Simulation summary

F8 Mg1 Sc2 (space group C2/m) was studied in r2SCAN, where its ε_s equals 8. Ni1 O4 Ti1 Zn1 (space group Imma) (T = 300 K) was studied in r²SCAN+U, where its 50% quantile of the κ_L-weighted phonon frequency distribution for a 100 nm grain size equals 91 cm⁻¹ and its 90% quantile of the κ_L-weighted phonon frequency distribution for a 100 nm grain size equals 275 cm⁻¹.